| formula | space group | system | method | remark | result |
|---|---|---|---|---|---|
| orthorhombic AlSr6Zn | Cmmm, #65 | - | r2SCAN meta-GGA | - | electronic density of states near the Fermi level (within about 0.2 eV) 0.825 states/eV per atom |
| SbB3N4 | Cm | - | r2SCAN meta-GGA | - | electronic density of states near the Fermi level (within about 0.2 eV) 0.143 states/eV per atom |
| orthorhombic Pb3Si3Sn2 | Amm2, #38 | (001) in-plane biaxial strain of +1.5% | DFT (PBEsol) | doubtful: the k-mesh, or the interpolation on it, may be too coarse | electronic density of states near the Fermi level (within about 0.2 eV) 0.157 states/eV per atom |
| rhombohedral Fe2Se3 (iron(III) selenide) | R-3c, #167 | - | r2SCAN meta-GGA | - | electronic density of states near the Fermi level (within about 0.2 eV) 0.516 states/eV per atom |
| monoclinic Al3As2InN2 | Cm, #8 | under 3 GPa | DFT-LDA | - | electronic density of states near the Fermi level (within about 0.2 eV) 0.059 states/eV per atom |
| tetragonal Ru5Si4Zr | P4/mmm, #123 | sheared by +1.12% between the [001] and [100] axes | mBEEF | - | electronic density of states near the Fermi level (within about 0.2 eV) 0.354 states/eV per atom |
| A15 Nb3Sb | - | - | DFT (PBEsol) | doubtful: the average over energy may be far from the value at the Fermi level itself, and can even change the other way | electronic density of states near the Fermi level (within about 0.2 eV) 0.583 states/eV per atom |
| tetragonal Al4Ta2Zr | I4/mmm, #139 | - | DFT (PBEsol) | - | electronic density of states near the Fermi level (within about 0.2 eV) 0.323 states/eV per atom |
| orthorhombic GeSc4Sn3 | Pmm2, #25 | uniaxially strained by -1% along [001] | r2SCAN meta-GGA | - | electronic density of states near the Fermi level (within about 0.2 eV) 0.542 states/eV per atom; strain energy per atom 1.304 meV/atom; uniaxial stress (+ tensile, − compressive) -1.690 GPa |
| simple cubic silicon | - | (001) in-plane biaxial strain of +2.25% | DFT (PBEsol) | - | electronic density of states near the Fermi level (within about 0.2 eV) 0.436 states/eV per atom; average Fermi velocity 13.02 10⁵ m/s |
| cubic MnPt4Sc | F-43m, #216 | - | AM05 | - | electronic density of states near the Fermi level (within about 0.2 eV) 0.706 states/eV per atom; spin polarization ratio near the Fermi energy -35.26 %; maximum atom-resolved spin moment 4.334 Bohr magnetons |
| trigonal IrRu | P-3m1, #164 | (0001) in-plane biaxial strain of -3% | DFT (PBEsol) | doubtful: the average over energy may be far from the value at the Fermi level itself, and can even change the other way | electronic density of states near the Fermi level (within about 0.2 eV) 0.880 states/eV per atom |
| SnPt2STe4Se | Cm | +3% shear strain between [001] and [010] | revTPSS | - | electronic density of states near the Fermi level (within about 0.2 eV) 0.195 states/eV per atom |
| rhombohedral NiPt2Si3 | R3m, #160 | - | HISS | - | electronic density of states near the Fermi level (within about 0.2 eV) 0.266 states/eV per atom |
| cubic Ca6Cd2N | Fm-3m, #225 | (111) in-plane biaxial strain of +0.5% | DFT (PBEsol) | - | electronic density of states near the Fermi level (within about 0.2 eV) 0.841 states/eV per atom; strain energy per atom 0.301 meV/atom; average in-plane stress (tensile positive) 0.356 GPa |
| YCoIr4 | Cmmm | - | DFT (PBEsol) | - | electronic density of states near the Fermi level (within about 0.2 eV) 1.328 states/eV per atom |
| tetragonal NbZr8 | I4/mmm, #139 | - | HSE06 hybrid DFT | - | electronic density of states near the Fermi level (within about 0.2 eV) 1.272 states/eV per atom |
| V4InAlC2 | P-6m2 | - | r2SCAN meta-GGA | - | electronic density of states near the Fermi level (within about 0.2 eV) 0.609 states/eV per atom |
| monoclinic Co4Rh4W | Cm, #8 | - | r2SCAN meta-GGA | - | electronic density of states near the Fermi level (within about 0.2 eV) 0.902 states/eV per atom; spin polarization ratio near the Fermi energy -46.32 %; maximum atom-resolved spin moment 2.042 Bohr magnetons |
| trigonal Au2BiInPd | P3m1, #156 | - | DFT (PBEsol) | - | electronic density of states near the Fermi level (within about 0.2 eV) 0.458 states/eV per atom |
| MoReSe4 | - | nanosheet, -0.5% uniaxial strain along the shortest lattice vector | WC | - | electronic density of states near the Fermi level (within about 0.2 eV) 0.396 states/eV per atom; strain energy per atom 0.105 meV/atom; uniaxial stress (tension positive) -0.477 N/m |
| hexagonal Au2Ga2Pb | P63/mmc, #194 | - | HSE06 hybrid DFT | doubtful | electronic density of states near the Fermi level (within about 0.2 eV) 0.299 states/eV per atom; isotropic shear modulus μ (Hill approximation) 19.17 GPa; isotropic Young's modulus in the Voigt–Reuss–Hill (VRH) scheme 52.79 GPa; Poisson's ratio (Voigt–Reuss–Hill average) 0.377; polycrystalline longitudinal elastic wave velocity v_l 2.928 km/s; transverse sound velocity v_t of the polycrystalline aggregate 1.302 km/s |
| hexagonal GeTi5 | P-62m, #189 | - | DFT-LDA | - | electronic density of states near the Fermi level (within about 0.2 eV) 1.199 states/eV per atom |
| orthorhombic Cd2PtSn | Cmc21, #36 | uniaxially strained by +0.5% along [001] | optB88-vdW | - | electronic density of states near the Fermi level (within about 0.2 eV) 0.349 states/eV per atom |